zincite (zinc(II) oxide), lithium–aluminum complex (Li_{Zn}–Al_{Zn}), charge state 0, Cs symmetry / PBEsol at r2SCAN's lattice / average Al–O bond length over 4 bonds to the defect Al 1.801 Å / average Li–O bond length over 3 bonds to the defect Li 1.955 Å